| crystal | system | functional | remark | result |
|---|---|---|---|---|
| gas-phase abstraction Mo(PhMe)2 + CH3 → Mo(cyclo[C(CH2)CHCHCHCHCH])(PhMe) + CH4 | - | transition-state theory with Eckart tunneling on PBE0-D3(BJ)//ωB97X-D3(BJ) | not checked against measurements | log10 k_HPL at 100 °C (k in cm³/molecule/s) -17.4; log10 k_HPL at 200 °C (k in cm³/molecule/s) -16.6; log10 k_HPL at 300 °C (k in cm³/molecule/s) -16.1; log10 k_HPL at 400 °C (k in cm³/molecule/s) -15.6 |
| gas-phase silylation Sc(Me-amd)Cp2 + Si2H6 → Sc(SiH3)Cp2 + SiH3N(C(CH3)(NCH3))(CH3) | Me-amd: N,N'-dimethylacetamidinate | transition-state theory with Eckart tunneling on r²SCAN-D4//ωB97X-D3(BJ) | not checked against measurements; part of the path wasn't followed, so the barrier may be higher | log10 k_HPL at 100 °C (k in cm³/molecule/s) -30.6; log10 k_HPL at 200 °C (k in cm³/molecule/s) -27.8; log10 k_HPL at 300 °C (k in cm³/molecule/s) -25.9; log10 k_HPL at 400 °C (k in cm³/molecule/s) -24.5 |
| gas-phase oxidative addition Rh(EtCp)(CO) + H2O → RhH(EtCp)(OH)(CO) | - | transition-state theory with Eckart tunneling on PBE0-D3(BJ)//ωB97X-D3(BJ) | the same calculation in ωB97M-V missed its lab check on rates; may be far slower at low pressure | log10 k_HPL at 100 °C (k in cm³/molecule/s) -15.9; log10 k_HPL at 200 °C (k in cm³/molecule/s) -15.6; log10 k_HPL at 300 °C (k in cm³/molecule/s) -15.3; log10 k_HPL at 400 °C (k in cm³/molecule/s) -15.1 |
| gas-phase protolysis PtH2(MeCp)(CH3) + H2 → PtH3(MeCp) + CH4 | - | transition-state theory with Eckart tunneling on PBE0-D3(BJ)//ωB97X-D3(BJ) | the same calculation in ωB97M-V missed its lab check on rates; part of the path wasn't followed, so the barrier may be higher | log10 k_HPL at 100 °C (k in cm³/molecule/s) -35.6; log10 k_HPL at 200 °C (k in cm³/molecule/s) -30.5; log10 k_HPL at 300 °C (k in cm³/molecule/s) -27.2; log10 k_HPL at 400 °C (k in cm³/molecule/s) -24.9 |
| gas-phase oxidative addition of Si2H6 to RhH(CO)3 to form RhH(SiH3)2(CO)3 | - | transition-state theory with Eckart tunneling on CCSD(T)//ωB97X-D3(BJ) | the same calculation in ωB97M-V missed its lab check on rates; may be far slower at low pressure; its basis overbinds saddles with such heavy atoms, so the barrier is probably too low | log10 k_HPL at 100 °C (k in cm³/molecule/s) -17.6; log10 k_HPL at 200 °C (k in cm³/molecule/s) -16.9; log10 k_HPL at 300 °C (k in cm³/molecule/s) -16.5; log10 k_HPL at 400 °C (k in cm³/molecule/s) -16.1 |
| gas-phase oxidative addition TaHCp2 + CH3OH → TaH2(CH3O)Cp2 | - | transition-state theory with Eckart tunneling on r²SCAN-D4//ωB97X-D3(BJ) | the same calculation in ωB97M-V missed its lab check on rates; needs a change of spin, so may be far slower; may be far slower at low pressure; a path in another spin may be far faster; strong spin-orbit coupling is left out | log₁₀ k∞ at 100 °C (singlet PES, k∞ in cm³ molec⁻¹ s⁻¹) -13.7; log₁₀ k∞ at 200 °C (singlet PES, k∞ in cm³ molec⁻¹ s⁻¹) -14.0; log₁₀ k∞ at 300 °C (singlet PES, k∞ in cm³ molec⁻¹ s⁻¹) -14.1; log₁₀ k∞ at 400 °C (singlet PES, k∞ in cm³ molec⁻¹ s⁻¹) -14.2 |
| Rh(C2H4)2(acac) + Si2H6 → Rh(C2H4)2(SiH3)2(acac) (gas phase, oxidative addition) | acac: acetylacetonate | transition-state theory with Eckart tunneling on ωB97M-V//ωB97X-D3(BJ) | this method missed its lab check on rates; may be far slower at low pressure | log10 k_HPL at 100 °C (k in cm³/molecule/s) -22.7; log10 k_HPL at 200 °C (k in cm³/molecule/s) -21.0; log10 k_HPL at 300 °C (k in cm³/molecule/s) -19.9; log10 k_HPL at 400 °C (k in cm³/molecule/s) -19.1 |
| the gas-phase abstraction HfF4 + SiCl3 → HfF3 + SiCl3F | - | transition-state theory with Eckart tunneling on PBE0-D3(BJ)//ωB97X-D3(BJ) | not checked against measurements; part of the path wasn't followed, so the barrier may be higher; strong spin-orbit coupling is left out | log10 k_HPL at 100 °C (k in cm³/molecule/s) -18.4; log10 k_HPL at 200 °C (k in cm³/molecule/s) -17.6; log10 k_HPL at 300 °C (k in cm³/molecule/s) -17.1; log10 k_HPL at 400 °C (k in cm³/molecule/s) -16.7 |
| the gas-phase protolysis WBr5 + HN(CH3)2 → W(N(CH3)2)Br4 + HBr | - | transition-state theory with Eckart tunneling on PW6B95-D3(BJ)//ωB97X-D3(BJ) | the same calculation in ωB97M-V missed its lab check on rates; strong spin-orbit coupling is left out | log10 k_HPL at 100 °C (k in cm³/molecule/s) -18.7; log10 k_HPL at 200 °C (k in cm³/molecule/s) -17.9; log10 k_HPL at 300 °C (k in cm³/molecule/s) -17.4; log10 k_HPL at 400 °C (k in cm³/molecule/s) -17.0 |
| vapor-phase addition of NH3 to MoO2(C5H7O2)2 to form Mo(NH2O)(C5H7O2)2(OH) | acac: acetylacetonate | transition-state theory with Eckart tunneling on r²SCAN-D4//ωB97X-D3(BJ) | not checked against measurements; needs a change of spin, so may be far slower; may be far slower at low pressure; a path in another spin may be far faster | log10 of the high-pressure-limit rate constant (cm³ molecule⁻¹ s⁻¹) for the triplet pathway at 100 °C -52.2; log10 of the high-pressure-limit rate constant (cm³ molecule⁻¹ s⁻¹) for the triplet pathway at 200 °C -44.0; log10 of the high-pressure-limit rate constant (cm³ molecule⁻¹ s⁻¹) for the triplet pathway at 300 °C -38.6; log10 of the high-pressure-limit rate constant (cm³ molecule⁻¹ s⁻¹) for the triplet pathway at 400 °C -34.8 |
| the gas-phase abstraction Sn(CH3)4 + CF3 → Sn(CH2)(CH3)3 + CHF3 | - | transition-state theory with Eckart tunneling on r²SCAN-D4//ωB97X-D3(BJ) | - | log10 k_HPL at 100 °C (k in cm³/molecule/s) -15.7; log10 k_HPL at 200 °C (k in cm³/molecule/s) -15.3; log10 k_HPL at 300 °C (k in cm³/molecule/s) -15.0; log10 k_HPL at 400 °C (k in cm³/molecule/s) -14.7 |
| reaction of WOCl4 with HBr to form WOBrCl3 and HCl in the gas phase | - | transition-state theory with Eckart tunneling on ωB97M-V//ωB97X-D3(BJ) | this method missed its lab check on rates | log10 k_HPL at 100 °C (k in cm³/molecule/s) -19.8; log10 k_HPL at 200 °C (k in cm³/molecule/s) -18.4; log10 k_HPL at 300 °C (k in cm³/molecule/s) -17.5; log10 k_HPL at 400 °C (k in cm³/molecule/s) -16.8 |